Calculated properties

Formula; System; Method; Remark; ⁷³Ge Fermi contact hyperfine interaction [MHz]; Anisotropic ⁷³Ge hyperfine coupling constant b (A∥ = a + 2b) [MHz]
germanium; interstitial carbon, at the measured lattice, charge +1, spin 1/2, about C2v symmetry, nucleus: Ge with 1 C at 1.95 Å and 3 Ge at 2.43 to 2.55 Å, 1.95 Å from the atom with the most spin, mean of 2 alike; PBEsol on HSE06 geometries; the isotropic part lacks core polarization; 5.48; 0.41